Simulation summary

1. Cl5 Fe1 K1 Li1 [C2/c]: r2SCAN+U+rVV10 E_f -1.58 eV per atom
2. Cu1 Na1 O3 Ti1 [Pnma]: r²SCAN E_f -2.27 eV per atom
3. AgMoSbO6 [P-31c]: r²SCAN E_f -1.44 eV per atom
4. Ca3 P3 Rh2 [Cmcm]: r²SCAN E_f -1.11 eV per atom
5. Ce2ON [R-3m]: r²SCAN E_f -2.45 eV per atom
6. SrYIO6 [P-31c]: r²SCAN E_f -2.08 eV per atom
7. As1 H1 S4 Tl2 [P1]: r2SCAN+rVV10 E_f -0.26 eV per atom
8. La1 Pd1 Rh1 Y1 [Amm2]: r²SCAN E_f -0.83 eV per atom
9. O7 P2 Ti1 [P21]: r²SCAN E_f -2.68 eV per atom
10. Ti1 V3 W4 [Pmmm]: r²SCAN E_f -0.02 eV per atom
11. Ce1 La1 O2 S1 [P3m1]: r²SCAN E_f -3.42 eV per atom
12. As1 Ba2 Br1 S3 [Pnma]: r2SCAN+rVV10 E_f -1.78 eV per atom
13. Ca1 H1 I1 Se1 [P63mc]: r2SCAN+rVV10 E_f -1.24 eV per atom
14. Ce2 Na3 Pa1 Se6 [C2/m]: r2SCAN+rVV10 E_f -1.78 eV per atom
15. Cl8 Cr1 Cs5 [Cmmm]: r2SCAN+U+rVV10 E_f -2.00 eV per atom
16. Eu1 Ge2 La2 S8 [Cc]: r2SCAN+rVV10 E_f -1.59 eV per atom
17. O10 Rb1 Sr2 Ta3 [P4/mmm]: r²SCAN E_f -3.18 eV per atom
18. Br6 K1 Na2 Pu1 [R3]: r2SCAN+rVV10 E_f -1.87 eV per atom
19. MgV2I6 [C2/m]: r2SCAN+U+rVV10 E_f -0.92 eV per atom
20. Ca2Pt8P [Amm2]: r²SCAN E_f -0.79 eV per atom
21. Cl4 Cs1 Na1 Sr1 [P21/m]: r2SCAN+rVV10 E_f -2.46 eV per atom
22. Hf2 Ni1 Pt5 [Pbam]: r²SCAN E_f -1.05 eV per atom
23. Pd2PtTe2 [Ibam]: r²SCAN E_f -0.29 eV per atom
24. Rb2 Re3 Se6 [C2/c]: r2SCAN+rVV10 E_f -0.79 eV per atom